Simulation summary

Formula; Space group; experiment; Method; Calculated energy band gap [eV]
As₂Te₂Se; R3̄m; As2Te2Se (amorphous): optical gap 1.2 eV (absorption gap extrapolated to 0 K); HSE06; 0.83